Calculated properties

When ErLi2Au3 (space group P4/mmm) (on the lattice of LaLi2Au3) is calculated with HSEsol (remark: doubtful: the run may have ended in a false, metastable or unconverged electronic or spin state), the magnetic moment is 0.4 μB/atom. When CoGeIrSc (space group F$\bar{4}$3m) (under 15 GPa pressure) is calculated with LDA (remark: doubtful: a reported test of magnetic order or of stability may not show what is said of it), the magnetic moment is 0.2 μB/atom. We ran r²SCAN on SV (space group P6$_3$mc) and found that its magnetic moment is 1.5 μB/atom. When CrF$_6$Ga (space group R$\bar{3}$) (same cell size and shape as CrAlF$_6$) is calculated with r²SCAN, the magnetic moment is 0.4 μB/atom. We ran r²SCAN on paramontroseite O$_2$V (under biaxial strain of -2.4% in the (010) plane) and found that its magnetic moment is 0.3 μB/atom. We ran MS1 on CrCo2PdN (space group P4/mmm) (+2.4% uniaxial strain along [001]) and found that its magnetic moment is 1.3 μB/atom. We ran r²SCAN on AlCoPt (space group Pnma) and found that its magnetic moment is 0.6 μB/atom. When GeNi$_7$ (space group P$\bar{6}$m2) is calculated with HISS, the magnetic moment is 0.7 μB/atom. When alpha′-CoFe (under biaxial strain of +4.5% in the (110) plane) is calculated with LDA, the magnetic moment is 2.2 μB/atom. Experimentally, unstrained CoFe (CuZn type, Pm-3m) has a saturation moment per atom of 2.35 μB (0 K, ordered state). We ran BLYP on CGa$_2$Ti$_6$ (space group Fm$\bar{3}$m) (remark: doubtful: the smearing may have much effect on the result) and found that its magnetic moment is 0.1 μB/atom. We ran revTPSS on Co$_4$PtTi (space group F$\bar{4}$3m) (remark: doubtful) and found that its magnetic moment is 1.0 μB/atom. When CrInRh$_2$ (space group I4/mmm) is calculated with LDA, the magnetic moment is 0.0 μB/atom.